Calculated properties

stannite Cu2CdSnS4 [I-42m] by r2SCAN -> highest Gamma-point phonon wavenumber of the calculated cell 345.7 cm^-1
Lu2O2Pt [I4/mmm] by r2SCAN -> E_f -2.78 eV/atom
Sr2GeO4 (strontium orthogermanate) [Ama2], under biaxial strain of -3% in the (010) plane by HSE06 -> calculated band gap 4.91 eV
NiTa3 [Pm-3n] by WC -> calculated band gap 0.00 eV